Crystal; Case; Functional; Remark; Spacing between cation layers 1 and 2 (counted from the surface, mean of both faces) [Å]; Spacing between cation layers 2 and 3 (counted from the surface, mean of both faces) [Å]; Spacing between cation layers 3 and 4 (counted from the surface, mean of both faces) [Å]
free-standing HfO2 slab (parent phase: monoclinic P21/c, orientation: (-101), cation layers: 7); pristine surface; r2SCAN+rVV10; not checked against measurements; 1.784; 1.945; 1.973